Simulation summary

Q: What does hybrid DFT (HSE06) give for an Au substitutional on Sn (Au_{Sn}) in rutile SnO2 (charge -1, spin 1, about D2h symmetry, nucleus: Au with 6 O at 2.13 to 2.16 Å, part of the defect and with the most spin) (remark: transition-metal guests' couplings missed their lab check; the ground state is unsure; the orbital term is left out, and may be large)?
A: The principal component of the ¹⁹⁷Au HFC tensor with the smallest absolute value is -139 MHz, the principal component of the ¹⁹⁷Au HFC tensor with the middle absolute value is -142 MHz, the largest-magnitude ¹⁹⁷Au hyperfine A-tensor eigenvalue is -147 MHz and the core-polarization contribution to the isotropic ¹⁹⁷Au hyperfine coupling is -93.4 MHz.

Task: estimate the hybrid DFT (HSE06) result for an Au substitutional on Si (Au_{Si}) in beta-SiC (3C polytype, charge +1, spin 1, about C1 symmetry, nucleus: Au with 4 C at 2.10 to 2.12 Å, part of the defect, 2.12 Å from the atom with the most spin) (remark: transition-metal guests' couplings missed their lab check; the ground state is unsure; the orbital term is left out, and may be large).
Answer: principal component of the ¹⁹⁷Au HFC tensor with the smallest absolute value -63.6 MHz, principal component of the ¹⁹⁷Au HFC tensor with the middle absolute value -67.1 MHz, largest-magnitude ¹⁹⁷Au hyperfine A-tensor eigenvalue -99.3 MHz and core-polarization contribution to the isotropic ¹⁹⁷Au hyperfine coupling -14.1 MHz